compound  system  theory  remark  isotropic ⁶⁷Zn hyperfine coupling [MHz]  principal ⁶⁷Zn hyperfine value (smallest in size) [MHz]  principal ⁶⁷Zn hyperfine value (middle in size) [MHz]  principal ⁶⁷Zn hyperfine value (largest in size) [MHz]
amorphous In-Ga-Zn-O (In:Ga:Zn = 1:1:2)  Zn atom (neighbours O at 1.87, 1.88 and 1.91 Å; nearest metal Zn at 2.89 Å; 2.07 Å from the defect) at an O vacancy (charge +1; the missing O was bonded to 1 Ga and 2 Zn; nearest metals Ga at 1.9 Å, Zn at 2.1 Å, Zn at 2.5 Å, Zn at 3.2 Å and Ga at 3.3 Å)  LAK on r²SCAN geometries  not checked against measurements; a learned potential made the glass; the isotropic part lacks core polarization; this form is never the stable one in HSE06  14.9  10.0  11.0  23.7
non-crystalline Ga-Zn oxide of metal composition Ga:Zn = 1:2  Zn atom (neighbours O at 1.91, 1.94, 2.03 and 2.03 Å; nearest metal Zn at 2.95 Å; 5.06 Å from the defect) at an O vacancy holding one H (charge 0; as H on metal; the missing O was bonded to 1 Ga and 2 Zn; nearest metals Zn at 1.4 Å, Zn at 2.0 Å, Ga at 2.6 Å, Ga at 3.2 Å and Zn at 3.5 Å)  r2SCAN  not checked against measurements; a learned potential made the glass; the isotropic part lacks core polarization; this form is never the stable one in HSE06  11.3  10.1  10.8  13.0
amorphous In-Ga-Zn-O (In:Ga:Zn = 1:3:6)  Zn atom (neighbours O at 1.84, 1.90 and 1.98 Å; nearest metal Ga at 2.68 Å; 2.21 Å from the defect) at an O vacancy (charge +1; the missing O was bonded to 2 Ga and 2 Zn; nearest metals Ga at 1.8 Å, Zn at 2.2 Å, Zn at 2.4 Å, Ga at 3.0 Å and Zn at 3.1 Å)  r2SCAN  not checked against measurements; a learned potential made the glass; it may ionize in a larger cell; the isotropic part lacks core polarization; this form is never the stable one in HSE06  18.8  13.0  15.0  28.2
amorphous In-Ga-Zn-O (In:Ga:Zn = 1:3:2)  Zn atom (neighbours O at 1.95, 1.97, 1.99 and 2.10 Å; nearest metal Zn at 3.11 Å; 4.13 Å from the defect) at interstitial H (charge 0; as H on metal; nearest metals Zn at 1.8 Å, Ga at 2.4 Å, Ga at 2.6 Å, Ga at 3.1 Å and Ga at 3.3 Å)  LAK on r²SCAN geometries  a learned potential made the glass; the isotropic part lacks core polarization; this form is never the stable one in HSE06  -0.6  -0.9  1.1  -2.1
amorphous In-Ga-Zn oxide (In:Ga:Zn = 5:1:6)  Zn atom (neighbours O at 1.98, 2.00, 2.02 and 2.07 Å; nearest metal Zn at 2.71 Å; 1.96 Å from the defect) at an O vacancy (charge +1; the missing O was bonded to 1 In, 1 Ga and 2 Zn; nearest metals Ga at 1.9 Å, In at 2.0 Å, Zn at 2.0 Å, Zn at 2.8 Å and Zn at 2.9 Å)  HSE06 on r²SCAN geometries  not checked against measurements; a learned potential made the glass; it may ionize in a larger cell; the isotropic part lacks core polarization; this form is never the stable one in HSE06  35.3  31.5  32.7  41.6
am-InGaZnO4  Zn atom (neighbours O at 1.88, 1.95 and 2.01 Å; nearest metal In at 2.99 Å; 1.8 Å from the defect) at an O vacancy (charge +1; the missing O was bonded to 3 In and 1 Zn; nearest metals Zn at 1.8 Å, In at 2.0 Å, In at 2.3 Å, In at 2.5 Å and Ga at 3.6 Å)  r2SCAN  not checked against measurements; a learned potential made the glass; the isotropic part lacks core polarization; this form is never the stable one in HSE06  156  148  150  171
non-crystalline Ga-Zn oxide of metal composition Ga:Zn = 2:1  Zn atom (neighbours O at 1.96, 1.99, 1.99 and 2.06 Å; nearest metal Ga at 2.82 Å; 4.5 Å from the defect) at an O vacancy (charge +1; the missing O was bonded to 1 Ga and 2 Zn; nearest metals Zn at 1.5 Å, Ga at 2.0 Å, Zn at 2.8 Å, Ga at 3.0 Å and Zn at 3.1 Å)  LAK on r²SCAN geometries  not checked against measurements; a learned potential made the glass; the isotropic part lacks core polarization; this form is never the stable one in HSE06  10.6  10.0  10.1  11.8
non-crystalline In-Zn oxide of metal composition In:Zn = 1:5  Zn atom (neighbours O at 1.93, 1.96, 1.97 and 2.02 Å; nearest metal Zn at 2.97 Å; 2.41 Å from the defect) at interstitial H (charge 0; as H on metal; nearest metals Zn at 1.7 Å, Zn at 1.7 Å, Zn at 2.4 Å, Zn at 2.5 Å and Zn at 2.9 Å)  HSE06 on r²SCAN geometries  a learned potential made the glass; the structure isn't a minimum in HSE06; the isotropic part lacks core polarization; this form is never the stable one in HSE06  -11.0  -10.1  -10.6  -12.2
non-crystalline Ga-Zn oxide of metal composition Ga:Zn = 1:5  Zn atom (neighbours O at 1.83, 1.91 and 2.09 Å; nearest metal Ga at 2.79 Å; 1.91 Å from the defect) at an O vacancy (charge +1; the missing O was bonded to 1 Ga and 3 Zn; nearest metals Ga at 1.7 Å, Zn at 1.9 Å, Zn at 2.5 Å, Zn at 2.7 Å and Ga at 3.2 Å)  HSE06 on r²SCAN geometries  not checked against measurements; a learned potential made the glass; the isotropic part lacks core polarization; this form is never the stable one in HSE06  32.9  23.7  29.7  45.3
non-crystalline Ga-Zn oxide of metal composition Ga:Zn = 1:1  Zn atom (neighbours O at 1.94, 1.97, 2.01 and 2.07 Å; nearest metal Ga at 2.94 Å; 2.45 Å from the defect) at interstitial H (charge 0; as H on metal; nearest metals Zn at 1.7 Å, Zn at 2.4 Å, Ga at 2.6 Å, Zn at 2.9 Å and Ga at 3.0 Å)  HSE06 on r²SCAN geometries  a learned potential made the glass; the isotropic part lacks core polarization; this form is never the stable one in HSE06  -8.5  -6.7  -8.5  -10.2
amorphous In-Ga-Zn-O (In:Ga:Zn = 1:1:4)  Zn atom (neighbours O at 1.97, 2.02, 2.03, 2.22 and 2.35 Å; H at 1.88 Å; nearest metal Zn at 2.99 Å; 1.88 Å from the defect) at interstitial H (charge 0; as H on metal; nearest metals Zn at 1.8 Å, Zn at 1.9 Å, Zn at 2.9 Å, Zn at 2.9 Å and Ga at 3.2 Å)  HSE06 on r²SCAN geometries  a learned potential made the glass; the isotropic part lacks core polarization; this form is never the stable one in HSE06  -41.3  -33.2  -40.9  -49.9
amorphous In-Ga-Zn-O (In:Ga:Zn = 3:2:1)  Zn atom (neighbours O at 1.92, 2.00, 2.01 and 2.05 Å; nearest metal Ga at 2.99 Å; 2.05 Å from the defect) at an O vacancy holding one H (charge 0; as H on metal; the missing O was bonded to 1 Ga and 3 Zn; nearest metals Zn at 1.7 Å, Ga at 1.8 Å, Zn at 2.0 Å, In at 3.2 Å and Ga at 3.5 Å)  r2SCAN  not checked against measurements; a learned potential made the glass; the isotropic part lacks core polarization; this form is never the stable one in HSE06  -9.5  -8.6  -9.0  -10.9